Crystal, Symmetry, Case, Theory, Result
chalcopyrite cadmium silicon diarsenide, "I-42d, No. 122", -, AM05, orientationally averaged effective hole mass (harmonic average) 0.106 m0
ScSbSeTe2, "P21/m, No. 11", "(001) biaxial strain, ε = -1.5%", TASK, calculated E_g (direct) 1.510 eV